Calculated properties

At the DFT (PBEsol) level, MoNbHfN3 in P312, No. 149 shows a B_0 of 320 GPa. At the DFT (PBEsol) level, Zn2BaGeSi in I4mm, No. 107 shows a lattice parameter along the a axis of 4.471 Å, a length of lattice vector c of 10.14 Å, a crystal density of 6.038 g/cc and a mean nearest-neighbour distance of 2.691 Å. According to DFT (PBEsol), In3ZnBa in I-4m2, No. 119 has a minimum optical phonon frequency ω_min at the Γ point (imaginary modes negative) of 24.02 cm-1. At the HSE06+BSE level, TlSbF6 in C2/m, No. 12 (under biaxial strain of -1% in the (001) plane) shows a lowest direct exciton binding energy of 2.417 eV, a lowest bright exciton energy of 3.577 eV and a n(589 nm) with excitonic effects of 1.726. At the AM05 level, W3FeV4 in Im-3m, No. 229 (+5.4% shear, axes [110] and [001]) shows a DOS near E_F (about ±0.2 eV) of 0.546 states/eV per atom, a ΔE vs. the undeformed cell of 10.43 meV/atom and a shear stress of 4.947 GPa. According to r2SCAN+rVV10, NiIn2S4 in C2/m has a m_e* of 0.21 m_0. According to TASK, ScIn2AlO6 in C2/m has a computed band gap of 3.05 eV. According to RS-DDH, Be2Si2P3Sb in C2, No. 5 has a computed band gap of 1.33 eV. According to optPBE-vdW, TiCu2Te3 in Imm2, No. 44 has a computed smallest direct gap of 0.489 eV. At the B3PW91 level, InK2CsCl6 in R3, No. 146 (under biaxial strain of -2% in the (0001) plane) shows a computed band gap of 5.46 eV. At the r2SCAN meta-GGA level, MgHgCd2S4 in Pmm2, No. 25 shows a minimum optical phonon frequency ω_min at the Γ point (imaginary modes negative) of 29.62 cm-1. According to vdW-DF-cx, Rh2Cr in C2/m, No. 12 has a computed band gap of 0.00 eV. According to rVV10, Zr4S3SeTe4 in P3m1, No. 156 (using the Sn4S3SeTe4 cell parameters) has a mean nearest-neighbour distance of 2.746 Å and an average nearest-neighbor distance at the 6-coordinate Zr site of 2.803 Å. At the HSE06 hybrid DFT level, Al5Rh3 in Fmm2, No. 42 (remark: doubtful: it includes the strain energy of another functional's geometry) shows a ΔH_f of -0.86 eV atom⁻¹. At the HISS+SOC level, GaAl2Zn3Y3La3 in Imm2, No. 44 shows a computed band gap of 0.00 eV. According to PET-OMAD-S+D3(BJ) (machine-learned potential), 1T-HfS2 in P-3m1 (at 8 GPa) has a minimum optical phonon frequency ω_min at the Γ point (imaginary modes negative) of 181.2 cm-1. At the HSE06 hybrid DFT level, CsRbSF6 in P3m1 shows a minimum optical phonon frequency ω_min at the Γ point (imaginary modes negative) of -32.56 cm-1. When unstrained Ag (Fm-3m) is measured, the resistivity is 1.6 μΩ cm (300 K). At the DFT (PBEsol) level, fcc Ag (under biaxial strain of +3% in the (111) plane) shows a bulk resistivity at room temperature of 1.9 μΩ cm. At the MACE-MPA-0 (machine-learned potential) level, SrGeAs2O8 in C2/m shows a ΔH_f of -1.86 eV atom⁻¹. At the DFT (PBEsol) level, AgCuSrGeS3Se in P1, No. 1 shows a first-shell Cu bond distance (max.) of 2.461 Å. At the DFT-LDA level, NiMoSi in Imma, No. 74 shows a DOS near E_F (about ±0.2 eV) of 0.656 states/eV per atom. At the PET-MAD-S 1.6+D3(BJ) (machine-learned potential) level, ordered In0.5Al0.5Cl3 in C2, No. 5 (under biaxial strain of +1% in the (001) plane) shows a ΔE vs. the undeformed cell of 1.191 meV/atom and an average in-plane stress (tensile positive) of 0.775 GPa. At the HSEsol level, Bi2Te3-type In2Te3 (uniaxial strain ε = +2.4% along [0001]) shows a DOS near E_F (about ±0.2 eV) of 0.232 states/eV per atom. According to PET-OMat-S (machine-learned potential), Co2N in Pnnm (+5.4% shear strain between [010] and [100]) has a ΔE vs. the undeformed cell of 13.19 meV/atom and a shear stress of 8.375 GPa. At the PET-OMAD-S (machine-learned potential) level, NaLiSrBr4 in Cm (at 3 GPa) (remark: without LO-TO splitting) shows a highest phonon wavenumber at q = 0 (without LO–TO splitting) of 275 cm-1. At the r2SCAN meta-GGA level, Pt5Ru in Cmmm, No. 65 (remark: without LO-TO splitting) shows a highest phonon wavenumber at q = 0 (without LO–TO splitting) of 194 cm-1. At the r2SCAN+D3(BJ)-ATM level, VZnN2 in R-3m, No. 166 (using the MgVN2 cell parameters) shows a DOS near E_F (about ±0.2 eV) of 0.639 states/eV per atom and an average Fermi velocity of 2.747 10⁵ m/s. According to PBEsol+D3(BJ), Zn3AsCl2I in Pm, No. 6 has a computed smallest direct gap of 1.176 eV. At the HSE06 hybrid DFT level, ordered Mo0.375W0.625 in Cmmm, No. 65 (using the Ta3W5 cell parameters) shows a computed band gap of 0.00 eV. At the HISS level, Al6Zr2Sc in P6/mmm, No. 191 (using the ScZr2Ga6 cell parameters) shows a DOS near E_F (about ±0.2 eV) of 0.316 states/eV per atom. At the rev-vdW-DF2 level, BiZn2BaP in F222, No. 22 shows a computed band gap of 0.00 eV. At the DFT-LDA level, CdSiPBi in I2_12_12_1, No. 24 (uniaxial strain ε = +2.4% along [010]) (remark: without LO-TO splitting) shows a highest phonon wavenumber at q = 0 (without LO–TO splitting) of 424 cm-1.